Simulation summary

Cl loss from SiH₃Cl* to give SiH₃* and Cl* on the Si-terminated (112) facet of tetragonal-phase WSi₂ already carrying 18.5 W adatoms per nm², in-plane cell area 1.24 nm² by harmonic transition-state theory on optB88-vdW//rev-vdW-DF2 (remark: the same calculation in rev-vdW-DF2 missed its lab check on clean surfaces' barriers; an adsorbed state may be short-lived; the layer is metastable; no saddle, as the path falls straight to the products; may be too fast, as any rise to the separated fragments isn't counted; a reactant or product has no intact minimum) => log10 kb (s⁻¹ per site, unit coverages) at 300 °C -1.2